Calculated properties

We ran PBEsol on Rb2As2Cl3F5 (P1) and found that its formation energy per atom is -1.95 eV per atom.